Calculated properties

Q: What does CCSD(T)//PBE0-D3(BJ) give for the gas-phase reaction NbCl4(OSiMe3) → NbCl4 + OSiMe3 (remark: not checked against measurements)?
A: The bond dissociation enthalpy at 298 K is 403.3 kJ/mol.

Task: estimate the HSE result for a W interstitial defect in zinc-blende aluminum arsenide [F-43m] (remark: a lower state may be missing; spin-orbit coupling matters here, and is left out; less sure for a partly filled d or f shell; a charge may not be stable; this method missed its lab check).
Answer: transition level above valence band (+3/+2) 0.03 eV and transition level below conduction band (+3/+2) 2.06 eV

Task: estimate the r2SCAN+rVV10 result for the reaction O-H* + TiBr4 → O-TiBr3* + HBr on OH-terminated amorphous SiO2 (4.1 OH nm⁻²) (simulation cell cross-section 1.45 nm²) (remark: one patch of a glass that a learned potential made; the slab has a lower form).
Answer: Bader charge of the reacting Ti atom at the transition state 1.99 e and Bader charge of the reacting Br atom at the transition state -0.64 e

Q: What does r2SCAN+rVV10 give for the reaction [C5H14NSi]* + HfCp2Cl2 → Cl* + [C5H14NSi]Hf(C5H5)2Cl* (HfCp2Cl2 = dichlorobis(cyclopentadienyl)hafnium) at a full inhibitor layer of (dimethylamino)trimethylsilane (bound by SiMe3(NMe2) → SiC5H14N* + ½ H2; 1.9 per nm²) on Ru(0001) (clean surface) (simulation cell cross-section 1.57 nm²) (remark: not checked against measurements; an unconfirmed saddle)?
A: The transition-state energy (relative to the separated reactants) is 0.88 eV and the activation barrier (from the adsorbed state) is 1.46 eV.

Q: What does ωB97M-V/SMD//B3LYP-D4 give for the second intermediate that forms as the OH⁻ ion splits the Si–N bond of an aqueous Si(OH)3-NHSi(OH)3 cluster used to model Si3N4 (3 further explicit waters, etchant at 1 mol/L, associative path; at this point: adduct)?
A: The Si-N Wiberg bond order (bond to the leaving group) is 0.37, the intrinsic atomic orbital charge on the central Si is 1.86 e and the intrinsic atomic orbital charge on the leaving N is -0.97 e.

Task: estimate the RPBE on rescaled r2SCAN geometries result for a substrate-free layer, 1.94 nm thick, parallel to the (100) plane of ruthenium aluminide [Pm-3m] (13-atomic-layer slab, Al termination on both surfaces, 300 K, current ∥ [010]) (remark: not checked against measurements).
Answer: ballistic conductance per width 25.1 G₀/nm, ballistic conductance per cross-sectional area 0.989 ×10¹⁵ S/m², ratio to the bulk's ballistic conductance per area 0.797 and ratio to the bulk's conductivity (at the same constant relaxation time) 0.751

Q: What does HSE give for O vacancy with 2 added F atoms near the amorphous Al2O3/amorphous InGaZnO4 interface (0.4 Å into the a-Al2O3 from interface 2) (remark: one site in one model; includes a wider rearrangement of the stack; not checked against measurements)?
A: The binding energy (positive if bound) relative to 2 free F atoms (charge 0 before and after) is 10.54 eV.

Q: What does r2SCAN+rVV10//rev-vdW-DF2 give for NHNH bound to the (001) face of β-Mo2N terminated by both molybdenum and nitrogen (remark: the same calculation in rev-vdW-DF2 missed its lab check)?
A: The adsorption energy (negative if bound) is -3.81 eV and the formation energy (against NH3(g) and H2(g)) is -0.23 eV.

Task: estimate the LC-ωPBE result for a threefold-coordinated C atom (Si_3≡C•) near the interface of SiO2 on polar 4H-SiC faces (0.8 Å into the 4H-SiC from interface 2, the C face, (000-1), of 4H-SiC against SiO2, total charge 0, reaction: C• + H2 → C-H + H) (remark: one path at one site in one model; the same calculation in HSE06 missed its lab check).
Answer: energy of the initial state relative to the neutral dangling bond alone and H2 in the gas 0.06 eV, energy of the transition state relative to the neutral dangling bond alone and H2 in the gas 0.80 eV, energy of the final state relative to the neutral dangling bond alone and H2 in the gas 0.06 eV and reaction energy from separated reactants to separated products 0.02 eV

Q: What does LAK give for Cl replacing O in the Mo(110) / a-Al2O3 / Mo(110) stack with 6.2 O atoms per nm² in excess (interface 1, 1.5 Å from the electrode's outermost plane, site bonded to 1 Al and 3 Mo, 8.9×10¹³ /cm²) (remark: one site in one model; includes a wider rearrangement of the stack; not checked against measurements)?
A: The formation energy at the electrode's Fermi level (against Cl2 molecules and O2 molecules) is 3.29 eV.

Q: What does HSE06 on r2SCAN+rVV10 geometries give for the antipolar o-phase of HfO2 with space group P 2_1/b 2_1/c 2_1/a (Pbca) (on a (111) polar-phase template at -3% epitaxial strain, each phase in its own minimum-energy orientation) (remark: not checked against measurements)?
A: The highest filled level relative to the polar Pca21 film's (aligned at the anions) is -0.14 eV and the lowest empty level relative to the polar Pca21 film's (aligned at the anions) is -0.17 eV.

Q: What does RPBE//rev-vdW-DF2 give for Ta4N5 [I4/m] (remark: not checked against measurements)?
A: The energy of formation is -0.90 eV per atom.

Q: What does LAK on r2SCAN geometries give for a Ga atom (bonded to 4 O at 1.78 to 1.94 Å) in a-InGaZnO (In:Ga:Zn = 1:3:2) (melt-quench model no. 2, without defects) (remark: such values missed their lab check; a learned potential made the glass)?
A: The quadrupole coupling C_Q of ⁷¹Ga is -23.5 MHz.

Task: estimate the r2SCAN molecular dynamics result for a recoil event initiated on the nitrogen sublattice of silicon nitride (β-Si3N4 type, PKA site: off 3-fold axes, CN = 3 (Si), cell: 182 atoms, 0 K, recoil angle to [10-10] ≈ 3°, to a PKA→neighbor bond vector = 74°, impact parameter b = 0.2 Å for N at 4.2 Å along the recoil direction).
Answer: greatest kinetic energy of any other atom (after a recoil of 11.9 eV) 0.8 eV, greatest kinetic energy of any other atom (after a recoil of 14.3 eV) 0.9 eV, greatest kinetic energy of any other atom (after a recoil of 17.2 eV) 1.1 eV, greatest kinetic energy of any other atom (after a recoil of 18.8 eV) 1.1 eV and greatest kinetic energy of any other atom (after a recoil of 20.6 eV) 1.0 eV

Q: What does ωB97X-D3(BJ) give for gaseous HfCpMe2 (name: (cyclopentadienyl)dimethylhafnium)?
A: The Hirshfeld charge on the Hf atom is 0.55 e, the Hirshfeld charge on the cyclopentadienyl ligand is -0.07 e, the Hirshfeld charge on each methyl ligand is -0.24 e, the Hirshfeld spin population on the Hf atom is 0.82, the Hirshfeld spin population on the cyclopentadienyl ligand is 0.14 and the Hirshfeld spin population on each methyl ligand is 0.02.

Task: estimate the r2SCAN-D4//ωB97X-D3(BJ) result for gaseous BOBr (name: bromooxoboron) (remark: not checked against measurements).
Answer: vertical ionization energy 11.83 eV, adiabatic ionization energy 11.75 eV, adiabatic electron affinity 0.60 eV and anion vertical detachment energy 2.34 eV

Task: estimate the LAK on r2SCAN geometries result for an O atom (bonded to 4 In at 2.06 to 2.23 Å) in a-InGaZnO (In:Ga:Zn = 5:1:3) (melt-quench model no. 3, without defects) (remark: such values missed their lab check; a learned potential made the glass).
Answer: quadrupole coupling C_Q of ¹⁷O 1.60 MHz

Task: estimate the r²SCAN result for N on O's site in amorphous In-Zn oxide (In:Zn = 2:1) (at an O site originally bonded to In at 2.13 Å, In at 2.17 Å, In at 2.18 Å, In at 2.24 Å) (remark: a learned potential made the glass; not checked against measurements, and a related check on crystals missed; one site in one model; in a larger cell the conduction band may take its electrons).
Answer: transition level above valence band (+1/-1) 0.74 eV

Task: estimate the harmonic transition-state theory on optB88-vdW//rev-vdW-DF2 result for H atom transfer from adsorbed CH3CC to the Si-terminated CoSi2(111) surface, leaving CH2CC* (remark: the same calculation in rev-vdW-DF2 missed its lab check on barriers).
Answer: log10 of the forward rate constant in s⁻¹ (200 °C) -2.0, log10 of the forward rate constant in s⁻¹ (300 °C) 0.6, log10 of the forward rate constant in s⁻¹ (400 °C) 2.4 and log10 of the backward rate constant in s⁻¹ (300 °C, per site at unit coverages) 4.1

Q: What does transition-state theory on r2SCAN+rVV10 give for the reaction HfCp(NMe2)3 → Hf(C5H5)(NMe2)2* + NMe2* (HfCp(NMe2)3 = (cyclopentadienyl)tris(dimethylamido)hafnium) at a full inhibitor layer of 1-octanethiol (bound by OctSH → C8H17S* + ½ H2; 6.1 per nm²), less one molecule per cell, on Cu(111) (clean surface) (cell footprint 1.48 nm², gas pressure set to 10 Pa) (remark: not checked against measurements; a lower path may exist; a surface atom is drawn up, over an unknown barrier; an inhibitor lifts off the surface, over an unknown barrier; from a constrained structure, not a true saddle; includes a rearrangement of the surface; the inhibitors move aside, over an unknown barrier; with estimated vibrations)?
A: The log10 of the prefactor of the reaction from the adsorbed state in s⁻¹ (250 °C) is 9.8 and the log10 of the rate constant of the reaction from the adsorbed state in s⁻¹ (250 °C) is -57.0.

Task: estimate the HSE result for a-Al2O3/a-SiO2 interface with a nearby oxygen vacancy (depth 5.2 Å in a-Al2O3 from interface 1, site with 4 Al bonds, Fermi level at the a-Al2O3 valence-band maximum, referenced to O2 molecules) (remark: one site in one model; a nearby site is lower; a lower state of another sort isn't counted; includes a wider rearrangement of the stack; a lower structure may be missing; not checked against measurements).
Answer: formation energy (charge +2) -1.76 eV

Q: What does r²SCAN give for an O atom (neighbours Zn at 2.02 Å (which has 3 O), In at 2.14 Å (5 O), In at 2.26 Å (5 O), In at 2.30 Å (6 O); 2.39 Å from the defect) at an O vacancy holding one H (charge +1; as H on metal; the missing O was bonded to 1 In and 2 Zn; nearest metals Zn at 1.5 Å, Zn at 1.6 Å, In at 2.5 Å, Ga at 2.9 Å and Zn at 3.4 Å) in low-density a-InGaZnO4 (ρ = 5.53 g/cm³) (remark: such values missed their lab check; a learned potential made the glass; the sign means little, as η is near 1)?
A: The quadrupole coupling C_Q of ¹⁷O is 1.90 MHz and the field-gradient asymmetry η is 0.87.

Q: What does r2SCAN+rVV10 give for a 5-atom Pd cluster on bare GaN(10-10) (lowest heaped or upright form)?
A: The shortest Pd-Pd distance within the cluster is 2.53 Å, the shortest distance to a surface N atom is 2.18 Å, the net Bader charge on the cluster is -0.02 e, the net Hirshfeld spin moment on the cluster is 0.1 μB and the adhesion energy against the free cluster frozen in this shape (positive if bound) is 7.92 eV.

Task: estimate the r²SCAN result for an O vacancy near the Al2O3/4H-SiC(0001) interface (2.2 Å deep in a-Al2O3 on C-face 4H-SiC (000-1), interface 2, 3 Al neighbours) (remark: one site in one model; a metastable level in HSE06; includes a wider rearrangement of the stack; the same calculation in HSE06 missed its lab check).
Answer: transition level above valence band of 4H-SiC (+1/0) 1.37 eV

Task: estimate the r2SCAN on HSE06 geometries result for N on O's site in α-quartz GeO2 [P3121] (charge +1, spin 1, about C1 symmetry, nucleus: O with 2 Ge at 1.74 to 1.75 Å, 3.16 Å from the atom with the most spin) (remark: a lower, rearranged state exists; in a test radical the isotropic part was over 25% off the all-electron value).
Answer: isotropic ¹⁷O hyperfine coupling a -3.18 MHz and axial ¹⁷O hyperfine coupling b (A∥ = a + 2b) -1.35 MHz

Q: What does r2SCAN + a Boltzmann size-effect model give for ScCu2 [I4/mmm] ((101) top surface, current along [010], single crystal with fully diffuse surfaces) (remark: not checked against measurements; its bulk resistivity comes from a calculation that missed its lab check)?
A: The square-wire resistivity at 295 K (5 nm wide) is 30.3 μΩ cm, the square-wire resistivity at 295 K (10 nm wide) is 21.1 μΩ cm and the square-wire resistivity at 295 K (20 nm wide) is 16.4 μΩ cm.

Q: What does HSE give for As-site Sn in ordered In0.75Al0.25As [P-43m] (alloy with an ordered atomic arrangement) (remark: spin-orbit coupling matters here, and is left out; not checked against measurements)?
A: The transition level above valence band (0/-1) is 0.51 eV and the transition level below conduction band (0/-1) is 0.53 eV.

Task: estimate the PBEsol on r2SCAN geometries result for interstitial Co in V2N [P-31m] (remark: not checked against measurements).
Answer: solution energy (against bulk Co) 3.29 eV

Task: estimate the r2SCAN+rVV10 result for a freestanding (101)-oriented tetragonal Hf0.5Zr0.5O2 (P42/nmc) thin film with a thickness of 5 cation layers (planes indexed in a 3.6 × 3.6 × 5.2 Å lattice, alternating hafnium and zirconium planes, NH replacing oxygen at 2 site(s) per 45 Å² on each face) (remark: not checked against measurements; sensitive to the arrangement of H).
Answer: change from the bulk in the spacing between cation layers 1 and 2 (counted from the face with the higher vacuum level) -1.4 %, change from the bulk in the spacing between cation layers 2 and 3 (counted from the face with the higher vacuum level) -0.3 %, change from the bulk in the spacing between cation layers 3 and 4 (counted from the face with the higher vacuum level) -0.3 % and change from the bulk in the spacing between cation layers 4 and 5 (counted from the face with the higher vacuum level) -1.4 %

Task: estimate the transition-state theory on HSE06-D3(BJ)//r2SCAN+rVV10 result for HfCl4 adsorbed on a full inhibitor layer of (dimethylamino)trimethylsilane (bound by SiMe3(NMe2) → SiC4H12N* + CH3*; 0.9 per nm²) on clean, unfunctionalized surface of amorphous Al2O3 (simulation cell cross-section 1.11 nm²) (remark: not checked against measurements; one patch of a glass that a learned potential made; with estimated vibrations).
Answer: Arrhenius activation energy of molecular desorption (250 °C) 2.61 eV, log10 of the rate constant of molecular desorption in s⁻¹ (150 °C) -12.5, log10 of the rate constant of molecular desorption in s⁻¹ (250 °C) -6.5 and log10 of the rate constant of molecular desorption in s⁻¹ (350 °C) -2.5

Task: estimate the LAK on r2SCAN geometries result for a Ga atom (neighbours O at 1.81, 1.84 and 1.91 Å; nearest metal Ga at 3.04 Å; 1.77 Å from the defect) with the most spin in its sphere at an O vacancy (charge +1; the missing O was bonded to 1 In and 2 Ga; nearest metals Ga at 1.8 Å, Ga at 2.0 Å, In at 2.3 Å, Ga at 3.4 Å and Zn at 3.6 Å) in a-InGaZnO (In:Ga:Zn = 2:3:1) (remark: not checked against measurements; a learned potential made the glass; the isotropic part lacks core polarization; this form is never the stable one in HSE06).
Answer: isotropic ⁶⁹Ga hyperfine coupling 1976 MHz, principal ⁶⁹Ga hyperfine value (smallest in size) 1907 MHz, principal ⁶⁹Ga hyperfine value (middle in size) 1910 MHz and principal ⁶⁹Ga hyperfine value (largest in size) 2112 MHz

Task: estimate the r2SCAN on r2SCAN+rVV10 geometries result for the reaction Si-O + HBr → Si-Br + H-O of one molecule with one Si-O bond in PSG with a 1:8 P:Si atomic ratio (modeled as Si32P4O74) (breaking one 1.63 Å bond, chosen for its low saddle-point energy, between an attacked Si with 4 O ligands and a leaving O linking 2 Si at an angle of 126°) (remark: barely checked against measurements; the glass is a bond-switching model; probably about 0.2 eV too low, to judge by coupled cluster on molecules; the attacked bond doesn't fully break).
Answer: transition-state energy (relative to the free gas and the empty glass) 1.01 eV and activation barrier (from the molecule's lowest state beside the bond) 1.07 eV